First-principles data

- NaAuSn (Pnma), r2SCAN-optimized geometry with lattice parameters b < a < c: r2SCAN+SOC + Boltzmann transport with a constant mean free path (remark: not checked against measurements) transverse ordinary magnetoresistance Δρ/ρ0 (three-axis mean, B × mean free path = 100 T·nm) 1.6 %, transverse ordinary magnetoresistance Δρ/ρ0 (three-axis mean, B × mean free path = 1000 T·nm) 41 %, orbital Δρ/ρ (B ∥ I, three-axis average, Bℓ = 100 T nm) 0.47 %, orbital Δρ/ρ (B ∥ I, three-axis average, Bℓ = 1000 T nm) 9.3 %
- Y4Rh9Si5 (R-3m), DFT-r2SCAN optimised crystal structure: r2SCAN+SOC + Boltzmann transport with a constant mean free path (remark: not checked against measurements) transverse ordinary magnetoresistance Δρ/ρ0 (three-axis mean, B × mean free path = 100 T·nm) 3.8 %, transverse ordinary magnetoresistance Δρ/ρ0 (three-axis mean, B × mean free path = 1000 T·nm) 77 %, orbital Δρ/ρ (B ∥ I, three-axis average, Bℓ = 100 T nm) 1.6 %, orbital Δρ/ρ (B ∥ I, three-axis average, Bℓ = 1000 T nm) 32 %
- hcp calcium, DFT-r2SCAN optimised crystal structure: PBEsol + Boltzmann transport with a constant mean free path (remark: not checked against measurements) transverse ordinary magnetoresistance Δρ/ρ0 (three-axis mean, B × mean free path = 100 T·nm) 3.4 %, transverse ordinary magnetoresistance Δρ/ρ0 (three-axis mean, B × mean free path = 1000 T·nm) 80 %, orbital Δρ/ρ (B ∥ I, three-axis average, Bℓ = 100 T nm) 1.4 %, orbital Δρ/ρ (B ∥ I, three-axis average, Bℓ = 1000 T nm) 31 %
- YPdAl (Pnma), r2SCAN-optimized geometry with lattice parameters b < a < c: r2SCAN + Boltzmann transport with a constant mean free path (remark: not checked against measurements) transverse ordinary magnetoresistance Δρ/ρ0 (three-axis mean, B × mean free path = 100 T·nm) 2.1 %, transverse ordinary magnetoresistance Δρ/ρ0 (three-axis mean, B × mean free path = 1000 T·nm) 43 %, orbital Δρ/ρ (B ∥ I, three-axis average, Bℓ = 100 T nm) 0.78 %, orbital Δρ/ρ (B ∥ I, three-axis average, Bℓ = 1000 T nm) 13 %
- Pt2Al (Pmma), r2SCAN-relaxed structure, b < c < a: HSE06 + Boltzmann transport with a constant mean free path (remark: not checked against measurements) transverse ordinary magnetoresistance Δρ/ρ0 (three-axis mean, B × mean free path = 100 T·nm) 3.5 %, transverse ordinary magnetoresistance Δρ/ρ0 (three-axis mean, B × mean free path = 1000 T·nm) 100 %, orbital Δρ/ρ (B ∥ I, three-axis average, Bℓ = 100 T nm) 1.1 %, orbital Δρ/ρ (B ∥ I, three-axis average, Bℓ = 1000 T nm) 16 %
- V3Ga2N (P4132), DFT-r2SCAN optimised crystal structure: HSE06 + Boltzmann transport with a constant mean free path (remark: not checked against measurements; a lower, magnetic state may exist) transverse ordinary magnetoresistance Δρ/ρ0 (three-axis mean, B × mean free path = 100 T·nm) 6.0 %, transverse ordinary magnetoresistance Δρ/ρ0 (three-axis mean, B × mean free path = 1000 T·nm) 130 %, orbital Δρ/ρ (B ∥ I, three-axis average, Bℓ = 100 T nm) 2.1 %, orbital Δρ/ρ (B ∥ I, three-axis average, Bℓ = 1000 T nm) 26 %
- Pd8In2Se (P4/mmm), r2SCAN structure: HSE06 + Boltzmann transport with a constant mean free path (remark: not checked against measurements) transverse ordinary magnetoresistance Δρ/ρ0 (three-axis mean, B × mean free path = 100 T·nm) 2.3 %, transverse ordinary magnetoresistance Δρ/ρ0 (three-axis mean, B × mean free path = 1000 T·nm) 54 %, orbital Δρ/ρ (B ∥ I, three-axis average, Bℓ = 100 T nm) 0.67 %, orbital Δρ/ρ (B ∥ I, three-axis average, Bℓ = 1000 T nm) 14 %
- Ca3Rh8B6 (Fmmm), relaxed using the r2SCAN functional, a the shortest axis and c the longest: LAK + Boltzmann transport with a constant mean free path (remark: not checked against measurements) transverse ordinary magnetoresistance Δρ/ρ0 (three-axis mean, B × mean free path = 100 T·nm) 2.3 %, transverse ordinary magnetoresistance Δρ/ρ0 (three-axis mean, B × mean free path = 1000 T·nm) 62 %, orbital Δρ/ρ (B ∥ I, three-axis average, Bℓ = 100 T nm) 0.52 %, orbital Δρ/ρ (B ∥ I, three-axis average, Bℓ = 1000 T nm) 9.3 %
- Mo5Ge3 (I4/mcm), r2SCAN structure: LAK + Boltzmann transport with a constant mean free path (remark: not checked against measurements) transverse ordinary magnetoresistance Δρ/ρ0 (three-axis mean, B × mean free path = 100 T·nm) 2.6 %, transverse ordinary magnetoresistance Δρ/ρ0 (three-axis mean, B × mean free path = 1000 T·nm) 59 %, orbital Δρ/ρ (B ∥ I, three-axis average, Bℓ = 100 T nm) 1.4 %, orbital Δρ/ρ (B ∥ I, three-axis average, Bℓ = 1000 T nm) 21 %
- ScNiSn (Pnma), r2SCAN structure, axes b < a < c: HSE06 + Boltzmann transport with a constant mean free path (remark: not checked against measurements) transverse ordinary magnetoresistance Δρ/ρ0 (three-axis mean, B × mean free path = 100 T·nm) 1.9 %, transverse ordinary magnetoresistance Δρ/ρ0 (three-axis mean, B × mean free path = 1000 T·nm) 38 %, orbital Δρ/ρ (B ∥ I, three-axis average, Bℓ = 100 T nm) 1.1 %, orbital Δρ/ρ (B ∥ I, three-axis average, Bℓ = 1000 T nm) 19 %
- Cu7Cd4As (Pnnm), r²SCAN meta-GGA geometry, axes labelled b, a, c from longest to shortest: PBEsol + Boltzmann transport with a constant mean free path (remark: not checked against measurements) transverse ordinary magnetoresistance Δρ/ρ0 (three-axis mean, B × mean free path = 100 T·nm) 6.4 %, transverse ordinary magnetoresistance Δρ/ρ0 (three-axis mean, B × mean free path = 1000 T·nm) 130 %, orbital Δρ/ρ (B ∥ I, three-axis average, Bℓ = 100 T nm) 3.4 %, orbital Δρ/ρ (B ∥ I, three-axis average, Bℓ = 1000 T nm) 43 %
- LuAgSi (P-62m), DFT-r2SCAN optimised crystal structure: LAK + Boltzmann transport with a constant mean free path (remark: not checked against measurements) transverse ordinary magnetoresistance Δρ/ρ0 (three-axis mean, B × mean free path = 100 T·nm) 2.9 %, transverse ordinary magnetoresistance Δρ/ρ0 (three-axis mean, B × mean free path = 1000 T·nm) 100 %, orbital Δρ/ρ (B ∥ I, three-axis average, Bℓ = 100 T nm) 0.80 %, orbital Δρ/ρ (B ∥ I, three-axis average, Bℓ = 1000 T nm) 16 %
- 1T-nickel ditelluride, DFT-r2SCAN optimised crystal structure: r2SCAN + Boltzmann transport with a constant mean free path (remark: not checked against measurements; without dispersion, so weakly bound layers or chains may lie too far apart) transverse ordinary magnetoresistance Δρ/ρ0 (three-axis mean, B × mean free path = 100 T·nm) 1.8 %, transverse ordinary magnetoresistance Δρ/ρ0 (three-axis mean, B × mean free path = 1000 T·nm) 50 %, orbital Δρ/ρ (B ∥ I, three-axis average, Bℓ = 100 T nm) 1.1 %, orbital Δρ/ρ (B ∥ I, three-axis average, Bℓ = 1000 T nm) 29 %
- L11 PtCu (R-3m), DFT-r2SCAN optimised crystal structure: PBEsol + Boltzmann transport with a constant mean free path (remark: not checked against measurements) transverse ordinary magnetoresistance Δρ/ρ0 (three-axis mean, B × mean free path = 100 T·nm) 0.66 %, transverse ordinary magnetoresistance Δρ/ρ0 (three-axis mean, B × mean free path = 1000 T·nm) 20 %, orbital Δρ/ρ (B ∥ I, three-axis average, Bℓ = 100 T nm) 0.10 %, orbital Δρ/ρ (B ∥ I, three-axis average, Bℓ = 1000 T nm) 3.7 %
- Li3Ga2 (R-3m), r2SCAN structure: r2SCAN+SOC + Boltzmann transport with a constant mean free path (remark: not checked against measurements) transverse ordinary magnetoresistance Δρ/ρ0 (three-axis mean, B × mean free path = 100 T·nm) 0.73 %, transverse ordinary magnetoresistance Δρ/ρ0 (three-axis mean, B × mean free path = 1000 T·nm) 18 %, orbital Δρ/ρ (B ∥ I, three-axis average, Bℓ = 100 T nm) 0.28 %, orbital Δρ/ρ (B ∥ I, three-axis average, Bℓ = 1000 T nm) 13 %
- ZrPtGe (Pnma), r2SCAN-optimized geometry with lattice parameters b < a < c: HSE06 + Boltzmann transport with a constant mean free path (remark: not checked against measurements; its Fermi surface is small, so slight doping could change this greatly) transverse ordinary magnetoresistance Δρ/ρ0 (three-axis mean, B × mean free path = 100 T·nm) 5.8 %, transverse ordinary magnetoresistance Δρ/ρ0 (three-axis mean, B × mean free path = 1000 T·nm) 200 %, orbital Δρ/ρ (B ∥ I, three-axis average, Bℓ = 100 T nm) 1.1 %, orbital Δρ/ρ (B ∥ I, three-axis average, Bℓ = 1000 T nm) 17 %
- MoNi3 (Pmmn), r2SCAN structure, axes a < c < b: HSE06 + Boltzmann transport with a constant mean free path (remark: not checked against measurements) transverse ordinary magnetoresistance Δρ/ρ0 (three-axis mean, B × mean free path = 100 T·nm) 0.75 %, transverse ordinary magnetoresistance Δρ/ρ0 (three-axis mean, B × mean free path = 1000 T·nm) 23 %, orbital Δρ/ρ (B ∥ I, three-axis average, Bℓ = 100 T nm) 0.35 %, orbital Δρ/ρ (B ∥ I, three-axis average, Bℓ = 1000 T nm) 9.2 %
- PdBi (P63/mmc), DFT-r2SCAN optimised crystal structure: r2SCAN + Boltzmann transport with a constant mean free path (remark: not checked against measurements) transverse ordinary magnetoresistance Δρ/ρ0 (three-axis mean, B × mean free path = 100 T·nm) 0.83 %, transverse ordinary magnetoresistance Δρ/ρ0 (three-axis mean, B × mean free path = 1000 T·nm) 26 %, orbital Δρ/ρ (B ∥ I, three-axis average, Bℓ = 100 T nm) 0.39 %, orbital Δρ/ρ (B ∥ I, three-axis average, Bℓ = 1000 T nm) 12 %
- RhIn3 (P42/mnm), r2SCAN structure: HSE06 + Boltzmann transport with a constant mean free path (remark: not checked against measurements) transverse ordinary magnetoresistance Δρ/ρ0 (three-axis mean, B × mean free path = 100 T·nm) 2.5 %, transverse ordinary magnetoresistance Δρ/ρ0 (three-axis mean, B × mean free path = 1000 T·nm) 85 %, orbital Δρ/ρ (B ∥ I, three-axis average, Bℓ = 100 T nm) 1.7 %, orbital Δρ/ρ (B ∥ I, three-axis average, Bℓ = 1000 T nm) 42 %
- ScCoB4 (Pbam), r2SCAN structure, axes c < a < b: r2SCAN + Boltzmann transport with a constant mean free path (remark: not checked against measurements) transverse ordinary magnetoresistance Δρ/ρ0 (three-axis mean, B × mean free path = 100 T·nm) 1.3 %, transverse ordinary magnetoresistance Δρ/ρ0 (three-axis mean, B × mean free path = 1000 T·nm) 42 %, orbital Δρ/ρ (B ∥ I, three-axis average, Bℓ = 100 T nm) 0.53 %, orbital Δρ/ρ (B ∥ I, three-axis average, Bℓ = 1000 T nm) 15 %